Calculated properties

## reduced-density amorphous InGaZnO₄ (ρ = 5.53 g cm⁻³), O atom (bonded to 3 Ga; 3.48 Å from the defect) at interstitial H (charge -1; as a hydroxyl; nearest metals In at 2.6 Å, Ga at 2.6 Å, Ga at 3.1 Å, In at 3.3 Å and Ga at 3.4 Å)
HSE06 on r2SCAN geometries results
remark: such values missed their lab check; a learned potential made the glass; metals trap two of the electrons, and in HSE06 such forms are almost never as stable as charge +1
nuclear quadrupole coupling constant C_Q of ¹⁷O: 4.60 MHz